Simulation summary

Task: estimate the DFT-PBE result for rhombohedral InScO3 (R32, no. 155) (remark: without LO-TO splitting).
Answer: top optical phonon 592 cm-1